Simulation summary

When defect complex V_Al + 3 H near the heterointerface of an amorphous Al2O3 film on amorphous InGaZnO4 (1.8 Å from interface 1 on the amorphous Al2O3 side) is calculated with HSE06 (remark: one site in one model; includes a wider rearrangement of the stack; not checked against measurements), the reaction energy of passivation with H2 as the atomic reservoir, EF at midgap of amorphous InGaZnO4 (negative if exothermic) is -8.01 eV.
We ran HSE06 on an O vacancy with Mg in place of Hf beside it near the interface of amorphous HfO2 on amorphous SiO2 (1.2 Å into the amorphous HfO2 from interface 1) (remark: one site in one model) and found that its total spin magnetisation in charge state +1 is 1 μB and its maximum on-site spin moment from Hirshfeld partitioning, on O, charge state +1 is 0.81 μB.
We ran RPBE-D3(0) on r²SCAN+rVV10 geometries on a lone HCl molecule on free-standing monolayer h-BN with a 13-atom three-ring hole centred on one B, each of its 9 rim atoms carrying one H (remark: r2SCAN+rVV10 missed its lab check on the few such cases measured) and found that its ΔE_ads in the physisorption well (negative when bound) is -0.274 eV.
When Mn on Si's site in RuSi (Pm-3m) (rich limits set by the pure elements or spontaneous vacancies, ignoring other compounds) is calculated with RPBE on r²SCAN geometries (remark: not checked against measurements; may not be converged with the cell's size), the solution energy of Mn under Ru-rich conditions, relative to bulk Mn is -0.07 eV and the solution energy of Mn under Si-rich conditions, relative to bulk Mn is 0.40 eV.
When Be_Al-V_Al in AlN (charge-state-specific ground-state geometry) is calculated with HSE06 (remark: the spin is unsure; its two charges lie on unlike sites or axes; not checked against measurements), the (0/1-) level relative to the valence band maximum is 1.51 eV, the dε(0/-1)/dP, referenced to the VBM is -12 meV/GPa and the ∂(E_CBM − ε(0/-1))/∂P is 56 meV/GPa.
When an O atom (bonded to 4 In; 3.43 Å from the defect) at an O vacancy with one H 3.2 Å away (charge -1; as H on metal; the missing O was bonded to 2 In, 1 Ga and 1 Zn; the metals nearest to the vacant site are Ga at 1.5 Å, In at 1.9 Å, In at 2.1 Å, Ga at 3.7 Å and In at 3.8 Å) in amorphous 4:1:1 indium-gallium-zinc oxide is calculated with LAK on r²SCAN geometries (remark: such values missed their lab check; a learned potential made the glass; it may ionize in a larger cell; metals trap two of the electrons, and in HSE06 such forms are almost never as stable as charge +1; includes a lasting rearrangement of the glass), the ¹⁷O quadrupolar coupling constant C_Q is -2.39 MHz.
When the aqueous equilibrium [Mn(H2O)6]³⁺ + H2PO4⁻ ⇌ [Mn(H2PO4)(H2O)5]²⁺ + H2O (ligand, in any protonation state: phosphate) is calculated with r²SCAN-D4/SMD//B3LYP-D4 with 12 explicit outer waters (remark: the same calculation in ωB97M-V/SMD missed its lab check; the method's mean absolute error on like measurements is 2.9 log units), the log stability constant (log₁₀ K) at 25 °C is 1.4.
We ran r2SCAN on Ca_Al-Si_Al in alpha-Al2O3 (charge 0, atom: O with 1 Si at 1.83 Å, 2 Al at 1.84 to 1.90 Å and 1 Ca at 2.33 Å, 1.8 Å from the defect) and found that its ground-state Bader charge of O is -1.63 e and its defect-induced change in the Bader charge on oxygen is 0.04 e.
We ran r²SCAN+rVV10 on a short-circuited stack of SrO-terminated SrRuO3(001) bottom electrode, tetragonal P4mm PbTiO3 (001) film and Pd(001) top electrode (17 cation layers ending in TiO2, cubic perovskite SrRuO3 and fcc Pd coherently strained to the film, ideal abrupt interfaces, single-domain, P ↓) (remark: not checked against measurements) and found that its out-of-plane strain εzz in the middle of the film (vs. bulk at the same in-plane lattice constants) is -2.5 % and its bulk ⟨Δz⟩ (mean out-of-plane polar cation–anion offset) is 0.41 Å.
We ran r²SCAN ΔSCF on r²SCAN+rVV10 geometries on a surface Ga atom (bonded to 3 O, and to N of the adsorbate; 1.1 Å below the adsorbate-free surface's top heavy atom) beside the adsorbed product of the step Hf(NMe2)3* → Hf(NMe2)2* + NMe2* (earlier: Hf(NMe2)4 dissociates at its bond to NMe2) on bare amorphous InGaZnO4 (coverage 0.86 per nm²) (remark: its lab check passed, but had no case like this; one small patch, and a learned potential made the glass; its calibration, in a metal, may not carry over; the product may have lower forms) and found that its Ga 2p3/2 binding energy (referenced to the vacuum level of the adsorbate-free surface, calibrated to one measured line) is 1123.01 eV.
When a Pd_Ga center in monoclinic Ga2O3 (charge 0, spin 1/2, on the Ga site with 6 O at a mean 2.00 Å, about C1 symmetry, nucleus: O with 3 Ga at 1.85 to 2.02 Å and 1 Pd at 2.23 Å, 2.23 Å from the atom with the most spin) is calculated with r²SCAN on HSE06 geometries, the CQ(¹⁷O) is -2.40 MHz and the integrated spin magnetization in the atom's Voronoi volume is 0.124 electrons.
We ran rev-vdW-DF2 on a single Sc_Si substitution in the top atomic plane of the Si-terminated (021) surface of C49-TiSi2 (cell axes ordered a < c < b) (remark: the real surface would probably be partly covered by its own adatoms) and found that its vertical position of Sc above the clean surface's outermost atoms is 0.51 Å, its Sc off-centering distance is 0.74 Å, its shortest Sc–Si distance is 2.69 Å, its shortest Sc–Ti distance is 2.87 Å, its q_Bader(Sc) is 1.07 e and its maximum relaxation distance of any host atom is 0.25 Å.